First-principles data

gas-phase reaction B(CF3)Cl2 → BCl2 + CF3 | PBE0-D3(BJ) | B-C distance to the leaving ligand in the reactant 1.617 Å | total Wiberg-Mayer bond order to the leaving ligand 0.88 | relaxed force constant of the bond that breaks 342 N/m | Bader charge on the leaving ligand in the reactant -0.69 e | electronic dissociation energy to unrelaxed fragments 422 kJ/mol